Mg3La2Zn3 (R3m), neutral La-on-Mg antisite (next to 4 La, 4 Mg and 6 Zn), 32-atom cell | r2SCAN+SOC | density of states within about 0.4 eV of the Fermi level: 0.467 states/eV per atom
Mg3Au2Zn (P4/mmm) | r2SCAN (remark: doubtful) | density of states within about 0.4 eV of the Fermi level: 0.253 states/eV per atom
AuAg3In2 (P3m1) | LDA | density of states within about 0.4 eV of the Fermi level: 0.315 states/eV per atom
LuNi4Cd (F-43m), neutral antisite Ni on the Cd sublattice (Ni_{Cd}), 24-site supercell | BEEF-vdW | density of states within about 0.4 eV of the Fermi level: 1.098 states/eV per atom
Mg6Pt5Ag (P2/m) | PBEsol | density of states within about 0.4 eV of the Fermi level: 0.245 states/eV per atom | shear modulus (Hill average): 61.02 GPa | Young's modulus (Hill average): 157.3 GPa | Poisson's ratio (Hill average): 0.289 | longitudinal speed of sound in a polycrystal: 4.350 km/s | transverse speed of sound in a polycrystal: 2.370 km/s
Ti2GaC MAX phase, Pt substitutional on Ga (Pt_{Ga}), substituted fraction x = 1/8 | r2SCAN+rVV10 | density of states within about 0.4 eV of the Fermi level: 0.452 states/eV per atom
SnGe11 (R3), As substitutional on Ge (As_{Ge}) (site 2 of 7), substituted fraction x = 1/44 | HSE06 | density of states within about 0.4 eV of the Fermi level: 0.134 states/eV per atom
Sc3FeIn3Ge2 (P31m), neutral antisite Sc on the Ge sublattice (Sc_{Ge}), 27-site supercell | HSE06 | density of states within about 0.4 eV of the Fermi level: 0.374 states/eV per atom
Zr3IrRhAuZn3 (P3), Li substitutional on Zn (Li_{Zn}), substituted fraction x = 1/9 | HSE06 | density of states within about 0.4 eV of the Fermi level: 0.500 states/eV per atom
Hf2VTe6 (P-1), Fe substitutional on vanadium (Fe_{V}), substituted fraction x = 1/4 | rVV10 | density of states within about 0.4 eV of the Fermi level: 0.503 states/eV per atom | spin polarisation near the Fermi level: 23.39 % | net spin moment of the cell: 6.86 μB | largest spin moment on one atom: 2.017 μB
Heusler ErPd2In | TM | density of states within about 0.4 eV of the Fermi level: 1.451 states/eV per atom | spin polarisation near the Fermi level: -64.67 % | largest spin moment on one atom: 2.778 μB
Ni3AuSb8 (R-3), neutral antisite Sb on the Au sublattice (Sb_{Au}), 48-site supercell | PBEsol | density of states within about 0.4 eV of the Fermi level: 0.415 states/eV per atom